Computed values

Compound, Space group, Case, Functional, Remark, E_f [eV]
Ga₃PdSc₄, Pmm2, "point defect V(Pd)⁰, vs. pure elements, 32 atoms/cell", r²SCAN+SOC, doubtful: it includes the strain energy of another functional's geometry, 2.58
Zn₇MgO₈, C2, "point defect V(Zn)⁰ (site 4 of 4), vs. pure elements, 32 atoms/cell", HSE06, doubtful: it includes the strain energy of another functional's geometry, 7.23
Cd₃Mg₂Se₂Te₃, Cm, "point defect Liᵢ⁰, vs. pure elements, 30 atoms/cell", r2SCAN, doubtful, 0.42
SnAs, I4mm, "point defect V(As)⁰, 32-atom cell, Sn-rich growth conditions", WC, doubtful: it includes the strain energy of another functional's geometry, 0.75
ZnCuPt₂, P4/mmm, "point defect V(Pt)⁰, vs. pure elements, 32 atoms/cell", OFR2, doubtful: it includes the strain energy of another functional's geometry, 1.64
MgRuAs, P4/nmm, "neutral Mg vacancy, 24-atom cell, from the pure elements", SG4, doubtful: it includes the strain energy of another functional's geometry, 1.04
Ga₆HfSc, P4/mmm, "point defect V(Ga)⁰ (next to 8 Ga, 2 Hf and 2 Sc), vs. pure elements, 32 atoms/cell", HSE06, doubtful: it includes the strain energy of another functional's geometry, 0.47
NiSiP2, P-4m2, "neutral P-on-Ni antisite, 32-atom cell, from the pure elements", optB86b-vdW, doubtful: it includes the strain energy of another functional's geometry, 1.00
G-phase Al₁₆Ni₇Ti₆, -, "point defect Ni(Ti)⁰, vs. pure elements, 29 atoms/cell", r2SCAN, -, 1.16
In4SbSe3, I4/mmm, "neutral Se vacancy (site 1 of 2), 32-atom cell, from the pure elements", PET-MAD-S 1.6 (machine-learned potential), -, 1.88
SnBi₂SrO₆, R3, "point defect V(Bi)⁰ (site 1 of 2), vs. pure elements, 30 atoms/cell", rSCAN, doubtful: it includes the strain energy of another functional's geometry, 4.99
Ga7Al3, P-1, "neutral Ga vacancy (site 2 of 4), 30-atom cell, Ga-rich", r²SCAN+D4+SOC, doubtful: it includes the strain energy of another functional's geometry, 0.06
BiPdSe, P3m1, "point defect Nᵢ⁰, vs. pure elements, 27 atoms/cell", HSE06, doubtful: it includes the strain energy of another functional's geometry, 2.42
Mg2Cd2Se3Te, Cm, "neutral Se vacancy (next to 1 Cd and 3 Mg), 32-atom cell, from the pure elements", r²SCAN+SOC, doubtful: it includes the strain energy of another functional's geometry, 4.00
Ca2AuO2Br, R-3m, "neutral Au vacancy, 24-atom cell, from the pure elements", SCAN+rVV10, doubtful: it includes the strain energy of another functional's geometry, 2.45
Al₃RhMg₂, P6₃/mmc, "point defect Al(Rh)⁰, vs. pure elements, 36 atoms/cell", LDA, doubtful: it includes the strain energy of another functional's geometry, 2.09
Ga₆InN₇, R3, "point defect Nᵢ⁰, vs. pure elements, 28 atoms/cell", SevenNet-0 (machine-learned potential), -, 2.93
GaPt₆Hf, P4/mmm, "point defect Nᵢ⁰, vs. pure elements, 32 atoms/cell", r2SCAN, -, 2.76
HfCu4Al, F-43m, "neutral Cu-on-Hf antisite, 48-atom cell, from the pure elements", r²SCAN+SOC, doubtful: it includes the strain energy of another functional's geometry, 0.37
InCr₆Si, Pm-3, "point defect Si(In)⁰, vs. pure elements, 32 atoms/cell", PBEsol, -, -2.89
Ag₂Pd₄La, I4/mmm, "point defect V(Ag)⁰, vs. pure elements, 28 atoms/cell", r2SCAN, -, 1.49
In₂PSb, P1, "point defect V(P)⁰ (site 1 of 2), vs. pure elements, 36 atoms/cell", MACE-MPA-0 (machine-learned potential), -, 1.27
Y5Pd4Ga, P4/mmm, "neutral B interstitial, 40-atom cell, from the pure elements", r2SCAN, -, 0.83
Sc5CSe4, I4/m, "neutral Sc interstitial, 30-atom cell, from the pure elements", PET-MAD-S 1.6 (machine-learned potential), -, 3.81
LuCsTe₂, R-3m, "point defect V(Cs)⁰, vs. pure elements, 28 atoms/cell", optB88-vdW, doubtful: it includes the strain energy of another functional's geometry, 2.37
Nb₂ScYGe₂, P4mm, "point defect Hᵢ⁰, vs. pure elements, 24 atoms/cell", vdW-DF-cx, doubtful: it includes the strain energy of another functional's geometry, -0.96
GaLaCaSi, Amm2, "point defect Heᵢ⁰, vs. pure elements, 28 atoms/cell", r2SCAN, -, 0.97
AlIn₂Sr₂, C2/m, "point defect Hᵢ⁰, vs. pure elements, 30 atoms/cell", PET-MAD-S 1.6 (machine-learned potential), -, -0.26
WAlC2, P3m1, "neutral C-on-Al antisite, 36-atom cell, from the pure elements", MS2, doubtful: it includes the strain energy of another functional's geometry, 3.60
Ga₆InP₇, Imm2, "point defect V(P)⁰ (site 4 of 4), vs. pure elements, 28 atoms/cell", SevenNet-l3i5 (machine-learned potential), -, 1.93
In2Ga3As5, Cm, "neutral In vacancy, 30-atom cell, from the pure elements", MACE-MPA-0 (machine-learned potential), -, 1.92
B2NP, R3m, "neutral B vacancy (site 4 of 4), 32-atom cell, from the pure elements", PBEsol, -, 2.66